Calculated properties

Nb2InC MAX phase (P63/mmc), neutral Nb vacancy, 32-atom cell | DFT-PBE | density of states within about 0.4 eV of the Fermi level 0.463 states/eV per atom
La2Pd2ZnSn (Pc) | DFT-r2SCAN | density of states within about 0.4 eV of the Fermi level 0.623 states/eV per atom
HfTi2MoN4 (P3m1) | optB88-vdW | density of states within about 0.4 eV of the Fermi level 0.534 states/eV per atom
ε-triiron nitride, V$_{N}^{×}$ defect, 24-atom host supercell | TPSS | density of states within about 0.4 eV of the Fermi level 0.877 states/eV per atom | spin polarisation near the Fermi level -42.37 % | net spin moment of the cell 39.91 μB | largest spin moment on one atom 2.571 μB